Calculated properties

crystal & space group & method & result \\
\hline
orthorhombic FeNiB$_2$ & No. 26 & DFT-r2SCAN & net magnetic moment μ 0.00 μB/atom \\
tetragonal FeRu$_2$O$_6$ & No. 136 & DFT-r2SCAN & cell volume per atom 10.4 Å³ per atom \\